Task: estimate the GGA-PBEsol result for a neutral Te-site vacancy (site 1 of 2) in Y8CGe3Te4 [R-3m] (relative to the pure elements, supercell of 32 atoms) (remark: doubtful).
Answer: energy of formation 2.66 eV

Task: estimate the GGA-PBEsol result for a neutral Al-site vacancy (next to 9 Al, 2 La and 1 Pd) in LaPdAl11 [P-1] (26-atom supercell).
Answer: electronic density of states near the Fermi level (within about 0.4 eV) 0.441 states/eV per atom

Task: estimate the GGA-PBEsol result for a (11-20)-oriented surface of PdNiAuIn2 [P3m1] (8.7 Å thick).
Answer: surface formation energy 1.12 J/m²

Task: estimate the HSE06+D3(BJ) result for a sheet of La2PbI2 [P-3m1] (3 layers).
Answer: ionization potential 4.59 eV

Task: estimate the PBEsol+SOC result for Cs4RhO4 [C2/m].
Answer: maximum spin magnetic moment on a single atom 1.524 μB and maximum absolute m_orb over all atomic sites 0.088 μB

Task: estimate the HSE result for Sn substituting for Si (site 2 of 5) in Ge9Si5 [Cm] (1 in 15) (remark: doubtful: it includes the strain energy of another functional's geometry).
Answer: energy of substitution 0.30 eV

Task: estimate the r²SCAN result for Zr incorporated on the Ti sublattice in Ti2W5 [Fmmm] (dopant: Zr, 25%).
Answer: lattice parameter a 3.179 Å, length of lattice vector b 4.530 Å, length of lattice vector c 31.75 Å, mean dopant-site bond length (CN = 8) 2.816 Å and change in cell volume per atom 1.965 %

Task: estimate the GGA-PBEsol result for a neutral Mg-site vacancy in MgCdZn2O4 [P-42m] (32-atom supercell).
Answer: total spin moment per cell 1.933 μB and maximum spin magnetic moment on a single atom 0.245 μB